Within r2SCAN+rVV10, neutral H in an interstitial position (H_i) in monoclinic Ca2PbSrTe4 (P2/m, monoclinic) (calculated in a cell of 32 atoms) is found to have a M_tot per cell of 1 μ_B and a largest single-site spin moment (m_max) of 0.329 μ_B.
Within r2SCAN, the rhombohedral Hg3MgSeTe3 (11-20) surface (R3m, rhombohedral) (film thickness 6.8 Å) is found to have an average nearest-neighbor distance of 2.724 Å, a slab thickness d between the centres of the outermost atoms of 5.115 Å and a minimum interatomic distance of 2.607 Å.
Within LDA, a film, in (001) orientation, of Al4NiSc2Si2 (~9 Å thick, indexed on the ordered crystal's axes, outermost Sc replaced by Lu) is found to have a D(E) averaged from about 0.2 eV below to about 0.2 eV above EF of 0.552 states/eV per atom.
Within PBEsol, a film, in (100) orientation, of Au2InNi (thickness ≈ 8 Å, indexed as {110} in the underlying tetragonal cell, Sn substituted for the outermost In) is found to have an average nearest-neighbor distance of 2.717 Å, a thickness d from the bottommost to the topmost atom of 6.746 Å and a nearest-neighbour distance from a substitution site to the rest of the slab of 2.858 Å.